Simulation summary

The (011) surface of La2BiTaO7 in Cmcm (atoms: as cut, against: InP) was studied in r2SCAN+rVV10, where its ionization potential (semilocal DFT) equals 6.65 eV and its depth of the conduction band minimum below the vacuum level in semilocal DFT equals 3.76 eV.

Within DFT (r2SCAN), the (001) surface of Mn2FeRh4Sb in Pmmn is found to have an E_surf of 1.13 J/m².

Within r2SCAN+rVV10, the (0001) facet of MoB4 (molybdenum tetraboride) in No. 164 is found to have an E_surf of 3.61 J/m².

The (100) facet of RhHg2 in No. 123 was studied in r2SCAN+rVV10, where its E_vac − E_F equals 4.34 eV.

InAlS2 in P63mc was studied in r2SCAN+rVV10, where its ρ equals 3.59 g/cm3, its formation energy with respect to competing phases equals 180 meV/atom and its E_coh equals 3.97 eV per atom.

Within r2SCAN+rVV10, KNaPbPt2Ir4B7N7Te12 in P1 is found to have a calculated direct band gap of 0.28 eV.

Within DFT (r2SCAN), the (10-14) surface of Ca4Zn2As2Te3 in P-3m1 is found to have an E_surf of 0.44 J/m².

Within r2SCAN+rVV10, GeS in P3m1 is found to have a G of 15 GPa and a tensile modulus of 37 GPa.

BeNiO3 in C2/m was studied in r2SCAN+rVV10, where its atomic volume equals 8.0 A^3/atom.

Within DFT (r2SCAN), the (0001) surface of Ba3Si6O12N2 in P-3 is found to have an IP of 4.39 eV.

Sc2TeSe in No. 160 was studied in r2SCAN+rVV10, where its atomic volume equals 22.4 A^3/atom.

NaZr3O2N2 in R-3m was studied in DFT (r2SCAN), where its ΔH_f equals -2.35 eV per atom.

CsSc3Te5 in Pnma was studied in r2SCAN+rVV10, where its lowest antisite pair formation energy equals 3.87 eV.

Within DFT (r2SCAN), the (001) facet of TiPt2 in No. 71 is found to have an E_vac − E_F of 5.03 eV.

K2PdSe2 in No. 36 was studied in r2SCAN+rVV10, where its ΔH_f equals -1.03 eV per atom.

Within HSEsol, Cu16Zn8Si7PoTe32 in P-42m is found to have a ΔH_f of -0.27 eV per atom.